DFT results

Crystal  System  Method  Remark  Result
gaseous NbH(BH2NC(CH3)3)(N(CH3)2)3  -  ωB97X-D3(BJ)  a species has a lower, rearranged form  μ 2.19 D
gaseous IrC8ClH12, the monomer of Ir2(cod)2Cl2  from the crystal with space group Pbca, 8 formula units per primitive cell  rev-vdW-DF2  -  μ 4.31 D
gaseous Al3(C5Me5)3H6  from the crystal with space group Pna21, 4 formula units per primitive cell  rev-vdW-DF2  -  μ 1.18 D; d_avg(Al–C) 2.299 Å
gaseous Pt(CH3)Br(CO)2  -  ωB97X-D3(BJ)  -  μ 3.93 D
gaseous IrH2(CH3O)(CO)3  -  ωB97X-D3(BJ)  -  μ 2.37 D
gaseous Si(OH)(OCH3)2(CH2CH2CH3)  -  ωB97X-D3(BJ)  -  μ 1.64 D
gaseous TiBr2I2  -  ωB97X-D3(BJ)  -  μ 0.43 D
gaseous Hf(Si(OSiH3)3)(CH3O)3  -  ωB97X-D3(BJ)  -  μ 4.46 D
gaseous Ta(CH3)2Cl2F  -  ωB97X-D3(BJ)  -  μ 1.54 D
gaseous Mo(CH3)3Cl  -  ωB97X-D3(BJ)  -  μ 2.43 D
gaseous triplet CuH(GeH3)Cl  -  ωB97X-D3(BJ)  a species has a lower, rearranged form; a species is a high-lying triplet, not what would really form  μ 3.65 D